Simulation summary

We ran DFT (r2SCAN) on Yb2MnH6 [Fm-3m, no. 225] and found that its ⟨q_Bader⟩(Yb) is 1.63 e, its ⟨q_Bader⟩(Mn) is 0.32 e and its ⟨q_Bader⟩(H) is -0.59 e.
We ran r2SCAN+rVV10 on C8H5F [P21] and found that its ⟨q_Bader⟩(H) is 0.08 e.
We ran DFT (r2SCAN) on Ca2LaPd [Cmcm] and found that its ⟨q_Bader⟩(La) is 0.14 e.
We ran r2SCAN+rVV10 on Ba2MgAu [R3m, no. 160] and found that its ⟨q_Bader⟩(Ba) is 0.80 e, its ⟨q_Bader⟩(Mg) is 0.85 e and its ⟨q_Bader⟩(Au) is -2.44 e.
We ran r2SCAN+rVV10 on Tl2CeBiSe4 [P2/m, no. 10] and found that its ⟨q_Bader⟩(Tl) is 0.56 e, its ⟨q_Bader⟩(Ce) is 1.78 e, its ⟨q_Bader⟩(Bi) is 1.16 e and its ⟨q_Bader⟩(Se) is -1.01 e.
When Np6PuN12 [R-3, no. 148] is calculated with DFT (r2SCAN), the ⟨q_Bader⟩(Np) is 2.32 e, the ⟨q_Bader⟩(Pu) is 2.20 e and the ⟨q_Bader⟩(N) is -1.34 e.
We ran DFT (r2SCAN) on WAl5 [P6322] and found that its ⟨q_Bader⟩(W) is -4.16 e and its ⟨q_Bader⟩(Al) is 0.83 e.
We ran r2SCAN+rVV10 on Tl2MgPaSe4 [P2/m] and found that its ⟨q_Bader⟩(Tl) is 0.56 e, its ⟨q_Bader⟩(Mg) is 1.68 e, its ⟨q_Bader⟩(Pa) is 2.08 e and its ⟨q_Bader⟩(Se) is -1.22 e.
We ran DFT (r2SCAN) on Ca2LaSc [P4mm] and found that its ⟨q_Bader⟩(Sc) is -1.24 e.
When K4Cu3PdF12 [P42/mmc] is calculated with r2SCAN+U, the ⟨q_Bader⟩(K) is 0.90 e, the ⟨q_Bader⟩(Cu) is 1.43 e, the ⟨q_Bader⟩(Pd) is 1.31 e and the ⟨q_Bader⟩(F) is -0.77 e.
When Ce2Pd4In5 [P21/m] is calculated with DFT (r2SCAN), the ⟨q_Bader⟩(Ce) is 1.44 e, the ⟨q_Bader⟩(Pd) is -0.89 e and the ⟨q_Bader⟩(In) is 0.13 e.
When Eu3Sc2O7 [Cmc21, no. 36] is calculated with DFT (r2SCAN), the ⟨q_Bader⟩(Eu) is 1.92 e, the ⟨q_Bader⟩(Sc) is 2.07 e and the ⟨q_Bader⟩(O) is -1.41 e.
We ran DFT (r2SCAN) on Na4Ce3YS8 [R-3m, no. 166] and found that its ⟨q_Bader⟩(Na) is 0.87 e, its ⟨q_Bader⟩(Ce) is 1.87 e, its ⟨q_Bader⟩(Y) is 2.04 e and its ⟨q_Bader⟩(S) is -1.39 e.
We ran DFT (r2SCAN) on Ni4Pd5 [I4/mmm] and found that its ⟨q_Bader⟩(Ni) is 0.24 e and its ⟨q_Bader⟩(Pd) is -0.19 e.
We ran r2SCAN+U on MgCoFeO4 [P4122, no. 91] and found that its ⟨q_Bader⟩(Mg) is 1.75 e, its ⟨q_Bader⟩(Co) is 1.52 e, its ⟨q_Bader⟩(Fe) is 1.92 e and its ⟨q_Bader⟩(O) is -1.30 e.
When Ra3Yb2O5Te [P4/mmm] is calculated with DFT (r2SCAN), the ⟨q_Bader⟩(Ra) is 1.52 e, the ⟨q_Bader⟩(Yb) is 2.04 e, the ⟨q_Bader⟩(O) is -1.45 e and the ⟨q_Bader⟩(Te) is -1.40 e.
When Ba5Sr2MgZn2 [P4/mbm, no. 127] is calculated with DFT (r2SCAN), the ⟨q_Bader⟩(Sr) is 0.25 e.
When C20H5F5 [P-1] is calculated with r2SCAN+rVV10, the ⟨q_Bader⟩(H) is 0.05 e.
When GdPuH2I4 [P-6m2, no. 187] is calculated with r2SCAN+rVV10, the ⟨q_Bader⟩(Gd) is 1.83 e, the ⟨q_Bader⟩(Pu) is 1.71 e, the ⟨q_Bader⟩(H) is -0.60 e and the ⟨q_Bader⟩(I) is -0.58 e.
When EuRh3C [Pm-3m, no. 221] is calculated with DFT (r2SCAN), the ⟨q_Bader⟩(Eu) is 1.37 e, the ⟨q_Bader⟩(Rh) is -0.19 e and the ⟨q_Bader⟩(C) is -0.81 e.
When Rb2KEuCl6 [R-3m, no. 166] is calculated with r2SCAN+rVV10, the ⟨q_Bader⟩(Rb) is 0.90 e, the ⟨q_Bader⟩(K) is 0.85 e, the ⟨q_Bader⟩(Eu) is 2.00 e and the ⟨q_Bader⟩(Cl) is -0.78 e.
When YMgCu [C2/m] is calculated with DFT (r2SCAN), the ⟨q_Bader⟩(Mg) is 0.83 e.
We ran DFT (r2SCAN) on Li2CrTiSe4 [P2/m] and found that its ⟨q_Bader⟩(Li) is 0.90 e, its ⟨q_Bader⟩(Cr) is 1.27 e, its ⟨q_Bader⟩(Ti) is 1.64 e and its ⟨q_Bader⟩(Se) is -1.18 e.
We ran DFT (r2SCAN) on FeB-type lanthanum monosilicide and found that its ⟨q_Bader⟩(La) is 1.21 e and its ⟨q_Bader⟩(Si) is -1.21 e.
We ran DFT (r2SCAN) on Zr2CoPt9 [P4/mmm, no. 123] and found that its ⟨q_Bader⟩(Zr) is 1.95 e, its ⟨q_Bader⟩(Co) is 0.78 e and its ⟨q_Bader⟩(Pt) is -0.52 e.
We ran DFT (r2SCAN) on Ce3PtIn11 [P4/mmm, no. 123] and found that its ⟨q_Bader⟩(Ce) is 1.20 e, its ⟨q_Bader⟩(Pt) is -1.34 e and its ⟨q_Bader⟩(In) is -0.21 e.
When Sr3RhBi [C2/m, no. 12] is calculated with r2SCAN+rVV10, the ⟨q_Bader⟩(Sr) is 1.19 e, the ⟨q_Bader⟩(Rh) is -1.57 e and the ⟨q_Bader⟩(Bi) is -2.01 e.
We ran r2SCAN+U on alpha-titanium monoxide and found that its ⟨q_Bader⟩(Ti) is 1.42 e and its ⟨q_Bader⟩(O) is -1.42 e.
When LiCeZr2N4 [Cmcm, no. 63] is calculated with DFT (r2SCAN), the ⟨q_Bader⟩(Li) is 0.83 e, the ⟨q_Bader⟩(Ce) is 1.92 e, the ⟨q_Bader⟩(Zr) is 2.27 e and the ⟨q_Bader⟩(N) is -1.82 e.
When C19H16CrO3Si [P-1, no. 2] is calculated with r2SCAN+rVV10, the ⟨q_Bader⟩(H) is 0.04 e and the ⟨q_Bader⟩(C) is -0.06 e.
When NiPd2Pt6 [C2/m, no. 12] is calculated with DFT (r2SCAN), the ⟨q_Bader⟩(Ni) is 0.59 e, the ⟨q_Bader⟩(Pd) is 0.11 e and the ⟨q_Bader⟩(Pt) is -0.13 e.
We ran DFT (r2SCAN) on Sc5Pt [C2/m, no. 12] and found that its ⟨q_Bader⟩(Sc) is 0.58 e.